We ran LAK on r2SCAN geometries on an O atom (bonded to 2 In and 1 Ga at 1.83 to 2.18 Å) in a-InGaZnO4 model prepared by cooling at 3 K/ps (pristine, quenched model 3) (remark: such values missed their lab check; a learned potential made the glass) and found that its ¹⁷O QCC (C_Q) is 4.09 MHz.